InAlAsBi(11-20) surface (space group R3m), film 20.1 angstroms in thickness | HSEsol | E_vac − E_CBM: 4.23 eV
ordered Mg0.25Zn0.75O(010) surface (space group Cm), film 4.9 angstroms in thickness | HSE06@PBE | ionization potential (IP): 7.26 eV
Pd3P2S8 (space group P-3m1) | GGA-PBEsol (remark: doubtful: it includes the strain energy of another functional's geometry) | formation energy per atom: -0.35 eV per atom
rock-salt CaSe (space group Fm-3m) | HSE06@PBE | theoretical bandgap: 3.05 eV [experiment: band gap = 3.85 eV (NaCl structure, 2 K, indirect, X-Gamma)]